Calculated properties

We ran PBEsol on SiO2 (P21, monoclinic) (at 8 GPa) and found that its density is 2.795 g cm⁻³, its avg. NN distance rNN is 1.604 Å, its shortest center-to-vertex distance in the Si coordination polyhedron is 1.595 Å, its longest Si bond length in the first coordination shell is 1.619 Å and its ΔV/V is -22.35 %. Measurements on SiO2 (amorphous) at ambient pressure find a density of 2.27 g/cm³ (300 K).
When Sr3CaPt6Zn2 (R3m, rhombohedral) is calculated with PBEsol, the ΔHf is -0.80 eV/atom.
When MgVI4 (R-3m, rhombohedral) is calculated with rVV10, the G_VRH is 11.46 GPa, the Hill-averaged Young's modulus is 29.26 GPa, the elastic stiffness constant C11 is 53.51 GPa, the elastic stiffness constant C12 is 16.49 GPa, the elastic stiffness constant C13 is 9.87 GPa and the elastic stiffness constant C33 is 28.44 GPa.
We ran HSE06 on BaSr2La4O9 (R3, rhombohedral) and found that its computed energy gap is 4.59 eV.
We ran PET-OMAD-S (machine-learned potential) on Mg3PCl3 (Pm-3m, cubic) and found that its ΔHf is -1.42 eV/atom.
We ran PBEsol on GdIr2Ga2 (I4/mmm, tetragonal) and found that its cell volume per atom is 17.6 A^3/atom.
We ran PBEsol on Cd4BeS4Se (R3m, rhombohedral) and found that its cell volume per atom is 23.2 A^3/atom.
When LiSrCuF6 (P312, trigonal) (+1.5% uniaxial strain along [1-100]) is calculated with r²SCAN, the cell volume per atom is 13.2 A^3/atom.
When VPbO2 (R-3m, rhombohedral) (+2% uniaxial strain along [11-20], other dimensions held) is calculated with r²SCAN, the highest spin magnetic moment among all atomic sites is 1.588 μ_B.
We ran TASK on Al3PBi2 (P3m1, trigonal) and found that its average electron effective mass is 0.25 m_e.
When Sr2Rh (Fm-3m, cubic) is calculated with LDA, the cell volume per atom is 29.2 A^3/atom.
We ran PET-OMat-S (machine-learned potential) on Ga3Al2Bi2Sb3 (C2) and found that its ΔHf is -0.05 eV/atom.
When Fe3PdB2 (Fmm2, orthorhombic) is calculated with r²SCAN, the density is 8.259 g cm⁻³, the avg. NN distance rNN is 2.206 Å, the a-axis lattice constant is 4.362 Å, the b lattice parameter is 7.372 Å, the cell parameter along the c axis is 7.393 Å and the Pd-site bond length averaged over the 15 nearest neighbours is 2.573 Å.
When SrAl2C2 (P-3m1, trigonal) (+1.6% biaxial strain in the (0001) plane) is calculated with PBEsol, the ΔE vs. the undeformed cell is 6.210 meV/atom and the mean biaxial stress (tension positive) is 4.480 GPa.
We ran PET-OMat-S (machine-learned potential) on Pd2Cu3In3 (P-62m) (remark: doubtful: it relaxed to a cell whose proportions differ from the given one's by over 8%) and found that its cell volume per atom is 17.3 A^3/atom.
When MgZn5O6 (P-3m1, trigonal) (+1% uniaxial strain along [0001]) is calculated with mBEEF, the cell volume per atom is 9.9 A^3/atom.